Calculated properties

Calculations on Ag(HF)(NO3) (P212121) with G0W0 from r²SCAN yield a minimum direct G0W0 band gap (r2SCAN starting point) of 5.21 eV and a minimum direct gap minus fundamental gap from G0W0 on top of r2SCAN of 0.15 eV. Calculations on AlSiP (P3m1, No. 156) with r2SCAN yield a D_calc of 2.32 g/cc, an energy relative to the most stable decomposition products of 58 meV atom⁻¹ and a cohesive energy (E_coh) of 4.32 eV atom⁻¹. Calculations on CrSi3 (C2/m, No. 12) with r2SCAN yield a cell volume per atom of 14.4 Å³ per atom. With r2SCAN, we obtain for FeGaAl (I4mm, No. 107) a highest magnetic moment on any atom of 1.36 Bohr magnetons, a saturation magnetic polarisation Js of 0.00 T, an abs((N_↑ − N_↓)/(N_↑ + N_↓)) at EF of 0.00 % and an energy advantage of parallel spin alignment over the best alternative arrangement of -140 meV per magnetic atom.